1. AgYO2 (space group P63/mmc, No. 194), in the KYO2 lattice: r2SCAN meta-GGA average distance from each atom to its closest neighbor 2.425 Å, ⟨dNN⟩ (Ag site, 6-fold coordination) 2.787 Å
2. Mo3Ge2Si4 (space group C222, No. 21), in the Ta3Ge2Si4 lattice: r2SCAN meta-GGA average distance from each atom to its closest neighbor 2.580 Å, ⟨dNN⟩ (Mo site, 10-fold coordination) 2.725 Å
3. LiSi2P3 (space group Imm2), +1.5% shear strain between [001] and [100]: HSE06 hybrid DFT average distance from each atom to its closest neighbor 2.247 Å, shortest P nearest-neighbour distance 2.190 Å, longest P bond length in the first coordination shell 2.458 Å
4. KBrCl2 (space group R-3m, No. 166), in the RbBrCl2 lattice: DFT (PBEsol) average distance from each atom to its closest neighbor 2.645 Å, ⟨dNN⟩ (K site, 8-fold coordination) 3.452 Å
5. Sr2Ge (space group Fm-3m, No. 225), -1.5% strain along the [111] axis, no transverse cell relaxation: r2SCAN meta-GGA average distance from each atom to its closest neighbor 3.269 Å, shortest Ge nearest-neighbour distance 3.269 Å, longest Ge bond length in the first coordination shell 3.304 Å
6. CaHe2TiF6 (space group Fm-3m, No. 225), in the CaHe2ZrF6 lattice: r2SCAN meta-GGA average distance from each atom to its closest neighbor 2.169 Å, ⟨dNN⟩ (Ti site, 6-fold coordination) 1.895 Å
7. MgPbCdZnTe4 (space group P2/m, No. 10), in the MgPbCdSnTe4 lattice: r2SCAN meta-GGA average distance from each atom to its closest neighbor 2.953 Å, ⟨dNN⟩ (Zn site, 6-fold coordination) 3.096 Å
8. Cs2KOBr (space group P4/mmm, No. 123), in the Cs2KOI lattice: HSE06 hybrid DFT average distance from each atom to its closest neighbor 3.057 Å, ⟨dNN⟩ (Br site, 12-fold coordination) 4.070 Å